DFT results

[r²SCAN+rVV10] orthorhombic C6H12Cl2GeSe2 (Cmc21): mean Bader basin volume V_Bader of Ge = 21.1 Å^3, mean Bader basin volume V_Bader of C = 9.0 Å^3, mean Bader basin volume V_Bader of H = 6.4 Å^3, mean Bader basin volume V_Bader of Se = 25.9 Å^3, mean Bader basin volume V_Bader of Cl = 32.5 Å^3
[r2SCAN] orthorhombic Pd4MgTe (Amm2): mean Bader basin volume V_Bader of Mg = 5.6 Å^3, mean Bader basin volume V_Bader of Pd = 18.1 Å^3, mean Bader basin volume V_Bader of Te = 20.4 Å^3
[r2SCAN] Ca7CoN6 (Pbcn): mean Bader basin volume V_Bader of Ca = 13.1 Å^3, mean Bader basin volume V_Bader of Co = 9.6 Å^3, mean Bader basin volume V_Bader of N = 19.0 Å^3
[r2SCAN] Ca2CuGe3 (P6/mmm): mean Bader basin volume V_Bader of Ca = 14.5 Å^3, mean Bader basin volume V_Bader of Cu = 20.0 Å^3, mean Bader basin volume V_Bader of Ge = 26.5 Å^3